{"compound": "In4Ag2PdBa(10-10) surface", "space_group": "R-3m", "system": "6.7 Å film", "method": "BLYP", "work function [eV]": 3.03}
{"compound": "Y3Sc2", "system": "(001) film, about 8 Å thick ({11-21} on the underlying hexagonal axes)", "method": "r²SCAN-L", "work function [eV]": 3.14}
{"compound": "WRu2Ga", "space_group": "P4/mmm", "system": "(110) surface, 8.4 Å film", "method": "DFT-LDA", "work function [eV]": 5.09}
{"compound": "WPd3", "system": "(100) film, about 9 Å thick ({0001} on the underlying hexagonal axes), with Au for the outermost Pd", "method": "DFT-LDA", "work function [eV]": 5.50}
{"compound": "TiVC", "space_group": "I-4m2", "system": "(100) surface, 6.2 Å film", "method": "WC", "work function [eV]": 3.47}
{"compound": "CuAg2Mg(110) surface", "space_group": "Fm-3m", "system": "11.1 Å film", "method": "DFT-LDA", "work function [eV]": 4.54}
{"compound": "Ni2CoTi2Si4(11-20) surface", "space_group": "P3m1", "system": "7.7 Å film", "method": "r²SCAN+rVV10", "work function [eV]": 4.48}
{"compound": "Sc3NiCu2", "space_group": "Cmmm", "system": "(010) surface, 13.4 Å film", "method": "r²SCAN+rVV10", "work function [eV]": 3.58}
{"compound": "AuCa6Sb2", "system": "(10-10)-oriented slab, about 14 Å thick (on the ordered crystal's own axes), with Ba for the outermost Ca", "method": "v2-sregTM", "work function [eV]": 1.97}
{"compound": "SnSc2N", "system": "(11-20)-oriented slab, about 10 Å thick (on the ordered crystal's own axes), with Al for the outermost Sc", "method": "r2SCAN meta-GGA", "work function [eV]": 4.31}
{"compound": "ZnPt2Rh", "system": "(100)-oriented slab, about 8 Å thick ({110} on the underlying tetragonal axes), with Ni for the outermost Pt", "method": "r2SCAN meta-GGA", "work function [eV]": 4.64}
{"compound": "AlTi5Sb2(101) surface", "space_group": "I4/mcm", "system": "6.9 Å film", "method": "vdW-DF-cx", "work function [eV]": 3.44}
{"compound": "Pt5YMg4(110) surface", "space_group": "P4/mmm", "system": "9.4 Å film", "method": "r2SCAN meta-GGA", "work function [eV]": 4.01}
{"compound": "Sn2Ga3RhY3", "system": "(10-10)-oriented slab, about 12 Å thick (on the ordered crystal's own axes)", "method": "HSE12s", "work function [eV]": 3.44}
{"compound": "TaCrC2(110) surface", "space_group": "P4/mmm", "system": "6.5 Å film", "method": "HISS", "remark": "doubtful", "work function [eV]": 4.52}
{"compound": "ZnAuPd2(110) surface", "space_group": "Fm-3m", "system": "6.6 Å film", "method": "GGA-PBEsol", "work function [eV]": 5.07}
{"compound": "Ga2Pd2ScLa(10-10) surface", "space_group": "P-3m1", "system": "3.8 Å film", "method": "HSE06 hybrid DFT", "work function [eV]": 4.07}
{"compound": "GaCuPt4(100) surface", "space_group": "C2/m", "system": "11.0 Å film", "method": "HSE06 hybrid DFT", "work function [eV]": 5.64}
{"compound": "Nb2WMo6", "space_group": "C2/m", "system": "(100) surface, 18.2 Å film", "method": "HSEsol", "work function [eV]": 3.94}
{"compound": "CrNb3(110) surface", "space_group": "Fm-3m", "system": "6.7 Å film", "method": "HISS", "work function [eV]": 4.67}
{"compound": "Ge2Te3", "system": "Al-for-Ge substitution (AlGe) (4-fold site) in a sheet, 25% Al", "method": "rSCAN", "work function [eV]": 5.15}
{"compound": "Ti2HfC(100) surface", "space_group": "Cmmm", "system": "4.6 Å film", "method": "HSE06 hybrid DFT", "work function [eV]": 3.92}
{"compound": "Ni2B(110) surface", "space_group": "Fm-3m", "system": "8.5 Å film", "method": "HSE06 hybrid DFT", "work function [eV]": 5.04}
{"compound": "Al4AgLaGe2(10-10) surface", "space_group": "R-3m", "system": "3.7 Å film", "method": "GGA-PBEsol", "work function [eV]": 4.25}
{"compound": "ScCl", "space_group": "R-3m", "system": "sheet, 3 layers", "method": "HSE06+D3(BJ)", "work function [eV]": 4.32}
{"compound": "SnAu2BaSb(100) surface", "space_group": "I-4m2", "system": "7.1 Å film", "method": "GGA-PBEsol", "work function [eV]": 3.93}
{"compound": "ordered Mg1.5Zn4.5Al(010) surface", "space_group": "Immm", "system": "9.5 Å film", "method": "GGA-PBEsol", "work function [eV]": 4.29}
{"compound": "Sn4Au5Cu", "system": "(110)-oriented slab, about 12 Å thick, with Ag for the outermost Sn", "method": "HSE06 hybrid DFT", "work function [eV]": 4.37}
{"compound": "GaIrYLa(010) surface", "space_group": "Amm2", "system": "10.4 Å film", "method": "r²SCAN+SOC", "work function [eV]": 2.95}
{"compound": "Hf5In2", "system": "(100) film, about 13 Å thick ({211} on the underlying cubic axes), with Zr for the outermost Hf", "method": "HSEsol+SOC", "work function [eV]": 3.65}
{"compound": "Mo5W4Zr(101) surface", "space_group": "P4/mmm", "system": "9.3 Å film", "method": "r2SCAN meta-GGA", "work function [eV]": 3.95}
{"compound": "Sr2CuGa", "space_group": "R3m", "system": "(11-20) surface, 4.3 Å film", "method": "HISS", "work function [eV]": 2.77}